Calculated properties

amorphous InGaZnO4, O atom (bonded to 1 In and 2 Ga; 3.88 Å from the defect) at interstitial H (charge +1; as a hydroxyl; nearest metals Ga at 2.5 Å, In at 2.7 Å, In at 2.8 Å, Ga at 3.1 Å and In at 3.1 Å) by DFT (r2SCAN) (remark: such values missed their lab check; a learned potential made the glass) => ¹⁷O quadrupole coupling C_Q (eQV_zz/h) 4.83 MHz, asymmetry parameter of the nuclear quadrupole interaction 0.13